Computed values

We ran r2SCAN on Sr2Ag6AlGa3 (space group P-6m2) and found that its highest Γ-point phonon frequency of the simulation cell is 266.3 cm^-1 and its ΔH_mix relative to SrAg3Ga2 (P6/mmm) and SrAg3Al2 (P6/mmm) is 1.831 meV atom⁻¹.

We ran HSE06 on Pb2Ge3Si3 (space group Amm2) and found that its highest Γ-point phonon frequency of the simulation cell is 363.5 cm^-1.

When Y2GeBr2 (space group C2/m) is calculated with rVV10, the highest Γ-point phonon frequency of the simulation cell is 216.4 cm^-1.

When ZnAg2SiSe2S2 (space group C2) is calculated with PET-MAD-S 1.6 (machine-learned potential), the highest Γ-point phonon frequency of the simulation cell is 462.3 cm^-1 and the ΔH_mix relative to Ag2ZnSiSe4 (I-4) and Ag2ZnSiS4 (I-4) is 3.576 meV atom⁻¹.

When Cd4TeO3 (space group P-43m) is calculated with PBEsol, the highest Γ-point phonon frequency of the simulation cell is 377.5 cm^-1 and the ΔH_mix relative to CdTe (F-43m) and CdO (F-43m) is 139.4 meV atom⁻¹.

When In4NPSb2 (space group I-4) is calculated with SG4, the highest Γ-point phonon frequency of the simulation cell is 473.7 cm^-1.

When MgZn3Hg2O6 (space group Pm) is calculated with HSE06, the highest Γ-point phonon frequency of the simulation cell is 700.6 cm^-1 and the ΔH_mix relative to Zn2HgO3 (R-3m) and Mg2HgO3 (R-3m) is -1.052 meV atom⁻¹.

When MgCaSeS (space group Amm2) is calculated with LDA, the highest Γ-point phonon frequency of the simulation cell is 354.9 cm^-1.